Calculations on Br2KNa (space group R-3m, No. 166) with r2SCAN+rVV10 yield a formation energy of -1.9 eV per atom.